Computed values

Task: estimate the DFT (PBEsol) result for the (3 1 1) surface plane of bcc Mo (slab thickness = 5.7 Å).
Answer: surface energy σ 3.5 J/m^2
As measured, Mo (Im-3m) has a mean surface energy of 1.96 J/m² (at melting point).

Q: What does SevenNet-0 (machine-learned potential) give for the (0 0 1) surface plane of WMo2 in #69 (slab thickness = 6.7 Å)?
A: The surface energy σ is 2.8 J/m^2.

Q: What does DFT (PBEsol) give for the (11-20) surface of In5PAs3Sb in R3m (8.7 Å film)?
A: The surface energy σ is 0.5 J/m^2.

Task: estimate the SevenNet-l3i5 (machine-learned potential) result for the (1 0 0) surface plane of t-ZrO2 (slab thickness = 16.3 Å).
Answer: surface energy σ 1.0 J/m^2
Experimentally, ZrO2 (tetragonal, P42/nmc) has a mean surface energy of 0.9 J/m² (nanostructure, surface enthalpy, nanocrystalline samples, area from XRD crystallite size, oxide melt solution calorimetry).

Task: estimate the PW91 result for the (1 1 0) surface plane of zincblende GaAs in #216 (slab thickness = 6.0 Å) (remark: doubtful: it includes the strain energy of another functional's geometry).
Answer: surface energy σ 0.6 J/m^2
In experiments on it, the surface energy is 0.87 J/m² ((110) face, fracture energy, fracture experiments).

Task: estimate the DFT (PBEsol) result for the (11-20) surface plane of CdHgS2 in #160 (slab thickness = 8.4 Å) (remark: doubtful: it includes the strain energy of another functional's geometry).
Answer: surface energy σ 0.3 J/m^2

Task: estimate the r2SCAN meta-GGA result for the (0 1 0) surface plane of HfZrSi2 in #26 (slab thickness = 10.5 Å) (remark: doubtful: it includes the strain energy of another functional's geometry).
Answer: surface energy σ 2.4 J/m^2

Task: estimate the PET-OMat-S (machine-learned potential) result for the (11-20) surface plane of AgCrSe2 in #160 (slab thickness = 7.5 Å).
Answer: surface energy σ 0.4 J/m^2

Task: estimate the AM05 result for the (1 0 0) surface plane of TiTaGeSi3 in #5 (slab thickness = 6.3 Å) (remark: doubtful: it includes the strain energy of another functional's geometry).
Answer: surface energy σ 2.2 J/m^2

Task: estimate the PET-OMat-S (machine-learned potential) result for the (1 1 0) surface plane of Cu in #225 (slab thickness = 5.1 Å).
Answer: surface energy σ 1.7 J/m^2
As measured, Cu (Fm-3m) has a mean surface energy of 1.73 J/m² (at high temperature, in vacuum or inert gas, zero creep).

Task: estimate the PET-OMat-S (machine-learned potential) result for the (0 0 1) surface plane of fcc Ni (slab thickness = 21.1 Å).
Answer: surface energy σ 2.4 J/m^2
In experiments on Ni (Fm-3m), the mean surface energy is 2.385 J/m² (high temperature, printed temperature unit doubtful).

Task: estimate the DFT (PBEsol) result for the (11-20) surface plane of InGaNSb in #156 (slab thickness = 7.8 Å).
Answer: surface energy σ 0.2 J/m^2

Task: estimate the PET-OMat-S (machine-learned potential) result for the (11-20) surface plane of In2NP in #156 (slab thickness = 3.8 Å).
Answer: surface energy σ 0.4 J/m^2

Q: What does DFT (PBEsol) give for the (0 0 1) surface plane of Co in #225 (slab thickness = 19.3 Å)?
A: The surface energy σ is 2.9 J/m^2.
Experiment gives Co (Fm-3m) a mean surface energy of 2.282 J/m² (high temperature, near melting point).

Task: estimate the LDA (VWN) result for the (1 1 1) surface plane of fcc Au (slab thickness = 7.2 Å) (remark: doubtful: it includes the strain energy of another functional's geometry).
Answer: surface energy σ 1.2 J/m^2
Experiment gives Au (Fm-3m) a mean surface energy of 1.41 J/m² (at melting point, in vacuum, zero creep).

Task: estimate the CHGNet 0.3.0 (machine-learned potential) result for the (11-20) surface plane of SnGeSTe in #160 (slab thickness = 4.2 Å).
Answer: surface energy σ 0.1 J/m^2